Computed values

free-standing HfO2 slab (parent phase: polar orthorhombic Pca21, orientation: (111), cation layers: 5), polar axis c, with 1 × (O²⁻ added on the positive face and O²⁻ taken off on the negative face) per 45 Å² cell by r2SCAN+rVV10 (remark: not checked against measurements) => change from the bulk in the spacing between cation layers 1 and 2 (counted from the polarization's positive face) 1.5 %, change from the bulk in the spacing between cation layers 2 and 3 (counted from the polarization's positive face) -2.2 %, change from the bulk in the spacing between cation layers 3 and 4 (counted from the polarization's positive face) -0.8 %, change from the bulk in the spacing between cation layers 4 and 5 (counted from the polarization's positive face) -0.6 %
free-standing ZrO2 slab (parent phase: polar orthorhombic Pca21, orientation: (101), cation layers: 6), P along [001], double-sided H2O adsorption (3 per face) with 1 H⁺ removed at P+ and re-adsorbed at P−, all per 37 Å² cell by r2SCAN+rVV10 (remark: not checked against measurements) => change from the bulk in the spacing between cation layers 1 and 2 (counted from the polarization's positive face) -6.7 %, change from the bulk in the spacing between cation layers 2 and 3 (counted from the polarization's positive face) 2.5 %, change from the bulk in the spacing between cation layers 3 and 4 (counted from the polarization's positive face) 0.5 %, change from the bulk in the spacing between cation layers 4 and 5 (counted from the polarization's positive face) -0.8 %, change from the bulk in the spacing between cation layers 5 and 6 (counted from the polarization's positive face) -0.5 %
freestanding Hf0.5Zr0.5O2 membrane with (111) faces and 5 cation layers, derived from the monoclinic P21/c polymorph, 1 H2O adsorbed on each side of the slab per 49 Å² cell, alternating Hf and Zr cation planes by r2SCAN+rVV10 (remark: not checked against measurements; sensitive to the arrangement of H) => change from the bulk in the spacing between cation layers 1 and 2 (counted from the face with the higher vacuum level) 0.3 %, change from the bulk in the spacing between cation layers 2 and 3 (counted from the face with the higher vacuum level) 0.3 %, change from the bulk in the spacing between cation layers 3 and 4 (counted from the face with the higher vacuum level) 0.3 %, change from the bulk in the spacing between cation layers 4 and 5 (counted from the face with the higher vacuum level) 0.2 %